Calculated properties

We ran DFT (r2SCAN) on YNb2B6 in P6/mmm and found that its number of electrons in occupied 4d states per Y atom is 2.3, its normalized first moment of the occupied Y 4d projected density of states about EF is -4.45 eV, its number of electrons in occupied 4d states per Nb atom is 4.0, its normalized first moment of the occupied Nb 4d projected density of states about EF is -3.89 eV, its number of electrons in occupied 2p states per B atom is 2.4 and its normalized first moment of the occupied B 2p projected density of states about EF is -5.19 eV.